First-principles data

compound	system	theory	remark	result
a 6-layer stack of MoS2 in AbA BcB AbA CaC AbA BcB stacking	sites lettered from the bottom, anions in capitals	HSE06 on r2SCAN+rVV10 geometries	not checked against measurements	zone-center VBM energy with the top-side vacuum level set to zero -5.788 eV; projected weight of the highest-energy valence band state on layer 1 from the bottom 7 %; projected weight of the highest-energy valence band state on layer 2 from the bottom 29 %; projected weight of the highest-energy valence band state on layer 3 from the bottom 32 %; projected weight of the highest-energy valence band state on layer 4 from the bottom 19 %; projected weight of the highest-energy valence band state on layer 5 from the bottom 10 %
a bilayer of PtSSe (Se-Pt-S from the bottom) on ZrS2 in AbC BaC stacking	sites lettered from the bottom, anions in capitals, strained to a common lattice	r2SCAN+rVV10	not checked against measurements	highest valence-band energy minus the top-side vacuum energy, at 0.41 of the way from the Γ point to the K point -6.658 eV; projected weight of the highest-energy valence band state on layer 1 from the bottom 2 %; projected weight of the highest-energy valence band state on layer 2 from the bottom 98 %; conduction band minimum at M relative to the top vacuum level -6.146 eV; projected weight of the lowest-energy conduction band state on layer 1 from the bottom 99 %; projected weight of the lowest-energy conduction band state on layer 2 from the bottom 1 %